DFT results

According to revPBE, fcc nickel has a θD from the mean sound velocity of 473.3 K. Experiment gives it a Debye temperature of 375 K (fcc, mean value).

According to DFT-PBE, a freestanding sheet of Pt₃ZnSe₄ has a mean nearest-neighbour distance of 2.472 Å, a thickness between the outermost atoms of 1.520 Å, a unit-cell parameter a of 6.804 Å and a mean distance d_avg of the 4 nearest atoms from the Zn site of 2.570 Å.

According to DFT-PBEsol, CsCl-type PdAl (under biaxial strain of -1% in the (110) plane) (remark: without LO-TO splitting) has an ω_max(Γ) of 260 cm^-1.

At the DFT-PBE level, orthorhombic CrW [Cmmm, orthorhombic] shows a bulk modulus B0 of 273 GPa.